Simulation summary

VAlSr4O8 (space group C2/m) by DFT-PBE => density 5.007 g cm⁻³, average nearest-neighbor distance ⟨d_NN⟩ 2.089 Å, lattice parameter a 13.18 Å, b 3.828 Å, lattice parameter c 7.644 Å, conventional unit-cell parameter β 106.9 deg